Task: estimate the GGA-PBEsol result for Ca2LaPt2 in I4/mmm, no. 139.
Answer: calculated VBM–CBM gap 0.00 eV

Q: What does HSE give for Ni substituting for Cu in SrAuCuSi2 in I-4m2 (1 in 5)?
A: The electronic density of states near the Fermi level (within about 0.4 eV) is 0.294 states/eV per atom.

Q: What does GGA-PBEsol give for a (0001)-oriented hcp elemental tin surface in P63/mmc, no. 194 (slab thickness = 5.3 Å)?
A: The electronic density of states near the Fermi level (within about 0.2 eV) is 0.397 states/eV per atom.

Q: What does PBEsol+D3(BJ) give for the (100) surface of Ga2BiSbO8 in Cmmm (9.7 Å film) (remark: doubtful: it includes the strain energy of another functional's geometry)?
A: The E_surf is 1.87 J m⁻².

Q: What does MS2 give for an isolated sheet of nickel dichloride in P63mc, no. 186 (3-layer slab)?
A: The hole effective mass (harmonic mean over directions) is 0.842 m₀ and the maximum atom-resolved spin moment is 1.597 μB.

Task: estimate the r²SCAN result for Ti6IrNi in Pm-3, no. 200.
Answer: electronic density of states near the Fermi level (within about 0.4 eV) 1.218 states/eV per atom

Task: estimate the HSE result for the (001) surface of SrPdP in P213 (9.5 Å film).
Answer: electronic density of states near the Fermi level (within about 0.2 eV) 0.338 states/eV per atom

Task: estimate the r²SCAN result for Ti3AgAl4 in P2/m, no. 10.
Answer: electronic density of states near the Fermi level (within about 0.4 eV) 0.671 states/eV per atom